First-principles data

MACE-MPA-0 (machine-learned potential) run on ordered Cd0.25Hg0.25Zn0.5Se (P3m1), +2% biaxial strain in (11-20), no Poisson relaxation finished: E_strain = 7.132 meV atom⁻¹, average in-plane stress (σ_xx + σ_yy)/2 (tensile > 0) = 2.027 GPa
SevenNet-0 (machine-learned potential) run on ordered W0.5Mo0.5N (P-3m1), +2% isotropic strain within the (11-20) plane finished: E_strain = 15.96 meV atom⁻¹, average in-plane stress (σ_xx + σ_yy)/2 (tensile > 0) = 12.40 GPa
rev-vdW-DF2 run on ZrSnS4, sheet, +2.4% uniaxial strain in its plane, at right angles to a shortest lattice vector finished: E_strain = 3.759 meV atom⁻¹, in-plane uniaxial stress (+ tensile, − compressive) = 1.248 N/m
DFT (PBE) run on ordered Ba0.5Sr0.5TiO3 (Fm-3m), uniaxially strained by -0.8% along [001] finished: E_strain = 0.658 meV atom⁻¹, axial stress under uniaxial loading (tensile positive) = -2.030 GPa